crystal	space group	functional	E_form [eV atom⁻¹]
tetragonal GaScPN	I-4m2	PBE	-0.6